When NO/m-HfO2(001) (clean surface) (coverage 0.95 × 10¹⁴ cm⁻², molecular state) is calculated with r2SCAN+rVV10 (remark: the surface is metastable, as it has a lower form; a bond of the surface opens), the shortest bond from adsorbate N to surface Hf is 2.25 Å, the shortest bond from adsorbate O to surface Hf is 2.15 Å, the shortest bond from adsorbate N to surface O is 1.30 Å and the largest change in N-O bond length on adsorption is 0.251 Å.

When the band of the rock of CH3 bonded to Si (the 2nd highest in wavenumber of 3 such; one mode per cell) at the reacting site before the step O-H* + HfCl4 → O-HfCl3* + HCl on α-cristobalite SiO2(101) surface with 2.4 trimethylsiloxy and 2.4 OH groups per nm² (slab model with a cell area of 1.6 nm²) is calculated with DFT-PBEsol (remark: such values missed their lab check in r2SCAN+rVV10; one of several forms of this termination; less sure, as it couples to atoms that were held), the harmonic wavenumber is 713 cm-1.